Calculated properties

Ta₂Zn₃Al₃ in #47 by r²SCAN => per-atom electron population of the occupied Ta(5d) states 4.8, normalized first moment of the occupied Ta 5d projected density of states about EF -2.81 eV, per-atom electron population of the occupied Zn(3d) states 9.9, normalized first moment of the occupied Zn 3d projected density of states about EF -8.11 eV, per-atom electron population of the occupied Al(3p) states 2.5, normalized first moment of the occupied Al 3p projected density of states about EF -4.50 eV